DFT results

When Ag₃NO₃Se (R3c, no. 161) is calculated with HSEsol, the calculated widest band gap in the vicinity of the Fermi level is 1.984 eV and the calculated ε(lowest unoccupied) − ε(highest occupied) is 1.984 eV.
We ran r²SCAN+rVV10 on Hf₆CoPd₂(010) surface (Amm2, no. 38) (6.9 Å thick) (remark: doubtful: it includes the strain energy of another functional's geometry) and found that its surface formation energy is 1.86 J m⁻².
When a (010) film of Mg₂BN₂Br (with a thickness of about 10 Å) is calculated with WC, the IP is 5.13 eV.
When an I-for-S substitution (I_S) in galena (lead(II) sulfide) (substituted fraction x = 1/16) is calculated with r²SCAN+rVV10, the unit-cell parameter a is 5.995 Å, the average distance from the impurity site to the 6 nearest atoms is 3.207 Å and the volume change per atom is 2.452 %.
When Tl₂HgGeTe₄(100) surface (I4̄2m, no. 121) (12.5 Å thick) is calculated with HSE, the average nearest-neighbor distance is 2.850 Å, the height difference between the highest and lowest nuclei in the film is 11.40 Å and the shortest interatomic distance d_min is 2.592 Å.
We ran HSE on a neutral Ga interstitial in Y6GaBi2 (P-62m) (27-atom cell, from the pure elements) (remark: doubtful: it includes the strain energy of another functional's geometry) and found that its defect formation enthalpy ΔHf is -0.33 eV.
We ran optPBE-vdW on a neutral Pt-on-Hf antisite in Hf2Pt9Bi (P4/mmm) (24-atom cell, from the pure elements) (remark: doubtful: it includes the strain energy of another functional's geometry) and found that its defect formation enthalpy ΔHf is 4.17 eV.
We ran r²SCAN on Sr₂CuGe₂O₇(100) surface (P4̄2₁m, no. 113) (4.1 Å thick) and found that its IP is 5.22 eV.
When a neutral missing Mg atom (V_Mg) in CaMg₂Co₉ (R3̄m, no. 166) (pure-element reservoirs, 36-atom supercell) is calculated with PET-OMat-S (machine-learned potential), the defect formation enthalpy ΔHf is 2.53 eV.
We ran GGA-PBEsol on Sc₃BC₃(110) surface (P4/mmm, no. 123) (4.7 Å thick) and found that its vacuum work function is 3.67 eV.
When Ir₂Si (Pnma, no. 62) is calculated with HSE, the density of electronic states g(E) within roughly 0.4 eV on either side of the Fermi level is 0.324 states/eV per atom.
We ran HISS on Co₅Si (P4/mmm, no. 123) and found that its calculated electronic band gap is 0.00 eV.
We ran GGA-PBEsol on ErGa (Cmcm, no. 63) and found that its unit-cell parameter a is 4.280 Å, its lattice constant b is 10.80 Å, its lattice constant c is 4.082 Å, its crystal density is 8.339 g/cm^3, its average nearest-neighbor distance is 2.815 Å and its shortest interatomic distance d_min is 2.592 Å.
We ran vdW-DF2 on In₃GaSe₃S (Pmc2₁, no. 26) (remark: doubtful: it includes the strain energy of another functional's geometry) and found that its formation enthalpy is -0.49 eV per atom.
When a sheet of PtTa2Se6 (C2/m) (2 layers) is calculated with r²SCAN+D3(BJ), the energy of cleavage is 0.46 J m⁻².
We ran r²SCAN-L on Cu3Au-type TiPt₃ and found that its density of electronic states g(E) within roughly 0.4 eV on either side of the Fermi level is 0.733 states/eV per atom.